According to r²SCAN with spin–orbit coupling, orthorhombic ZnPbO2 (Pmn21) has a spin-splitting energy ΔE (VB) of 2 meV, a conduction band spin-splitting energy of 230 meV and a spin-splitting coefficient α for conduction electrons of 3.1 eV Å. At the r²SCAN with spin–orbit coupling level, triclinic C13H10CdCl2N6 (P-1) shows a spin-splitting energy ΔE (VB) of 0.00 meV, a valence-band spin-splitting coefficient α of 0.00 eV Å, a conduction band spin-splitting energy of 0.00 meV and a spin-splitting coefficient α for conduction electrons of 0.00 eV Å. According to r²SCAN with spin–orbit coupling, tetragonal ordered Sn0.5Ge0.5O2 (I41md) has a spin-splitting energy ΔE (VB) of 0.00 meV and a conduction band spin-splitting energy of 0.00 meV. At the r²SCAN with spin–orbit coupling level, monoclinic Nb2Si2O12S (Cc) shows a spin-splitting energy ΔE (VB) of 0.00 meV and a conduction band spin-splitting energy of 32 meV. According to r²SCAN with spin–orbit coupling, orthorhombic Ba2BN2F (Pnma) has a spin-splitting energy ΔE (VB) of 0.00 meV, a valence-band spin-splitting coefficient α of 0.00 eV Å, a conduction band spin-splitting energy of 0.00 meV and a spin-splitting coefficient α for conduction electrons of 0.00 eV Å. At the r²SCAN with spin–orbit coupling level, monoclinic C9H18N4O5 (P21) shows a spin-splitting energy ΔE (VB) of 0.00 meV and a conduction band spin-splitting energy of 0.00 meV. According to r²SCAN with spin–orbit coupling, orthorhombic CuCeKTe3 (Cmcm) has a spin-splitting energy ΔE (VB) of 0.00 meV, a valence-band spin-splitting coefficient α of 0.00 eV Å, a conduction band spin-splitting energy of 0.00 meV and a spin-splitting coefficient α for conduction electrons of 0.00 eV Å. According to r²SCAN with spin–orbit coupling, monoclinic ZnTlRbBr4 (P21/m) has a spin-splitting energy ΔE (VB) of 0.00 meV, a valence-band spin-splitting coefficient α of 0.00 eV Å, a conduction band spin-splitting energy of 0.00 meV and a spin-splitting coefficient α for conduction electrons of 0.00 eV Å. According to r²SCAN with spin–orbit coupling, Ca2AcPaP4 (P2/m) has a spin-splitting energy ΔE (VB) of 0.00 meV, a valence-band spin-splitting coefficient α of 0.00 eV Å, a conduction band spin-splitting energy of 0.00 meV and a spin-splitting coefficient α for conduction electrons of 0.00 eV Å. According to r²SCAN with spin–orbit coupling, monoclinic AgPH2Se2 (C2/m) has a spin-splitting energy ΔE (VB) of 0.00 meV, a valence-band spin-splitting coefficient α of 0.00 eV Å, a conduction band spin-splitting energy of 0.00 meV and a spin-splitting coefficient α for conduction electrons of 0.00 eV Å. According to r²SCAN with spin–orbit coupling, triclinic Cs2GeP4O13 (P-1) has a spin-splitting energy ΔE (VB) of 0.00 meV, a valence-band spin-splitting coefficient α of 0.00 eV Å, a conduction band spin-splitting energy of 0.00 meV and a spin-splitting coefficient α for conduction electrons of 0.00 eV Å. According to r²SCAN with spin–orbit coupling, orthorhombic KNH2SO3 (Pbcm) has a spin-splitting energy ΔE (VB) of 0.00 meV, a valence-band spin-splitting coefficient α of 0.00 eV Å, a conduction band spin-splitting energy of 0.00 meV and a spin-splitting coefficient α for conduction electrons of 0.00 eV Å. At the r²SCAN with spin–orbit coupling level, Sr6TiO8 (Fm-3m) shows a spin-splitting energy ΔE (VB) of 0.00 meV, a valence-band spin-splitting coefficient α of 0.00 eV Å, a conduction band spin-splitting energy of 0.00 meV and a spin-splitting coefficient α for conduction electrons of 0.00 eV Å. At the r²SCAN with spin–orbit coupling level, orthorhombic ZrPbO3 (Pba2) shows a spin-splitting energy ΔE (VB) of 3 meV, a conduction band spin-splitting energy of 0.00 meV and a spin-splitting coefficient α for conduction electrons of 0.20 eV Å. At the r²SCAN with spin–orbit coupling level, monoclinic C15H10O6Zn (P2/c) shows a spin-splitting energy ΔE (VB) of 0.00 meV, a valence-band spin-splitting coefficient α of 0.00 eV Å, a conduction band spin-splitting energy of 0.00 meV and a spin-splitting coefficient α for conduction electrons of 0.00 eV Å. At the r²SCAN with spin–orbit coupling level, orthorhombic Ta2Sr3Li6O11 (Pmma) shows a spin-splitting energy ΔE (VB) of 0.00 meV, a valence-band spin-splitting coefficient α of 0.00 eV Å, a conduction band spin-splitting energy of 0.00 meV and a spin-splitting coefficient α for conduction electrons of 0.00 eV Å.